Simulation summary

Lu2ZrO5 in Cmcm
functional: DFT (r2SCAN)
high-frequency relative permittivity: 3.71
ionic dielectric constant: 8.06
n: 1.93
refractive index anisotropy (Δn): 0.059
electronic zero-frequency reflectivity R(0): 0.100
high-frequency polarizability α∞: 13.6 Å³ per formula unit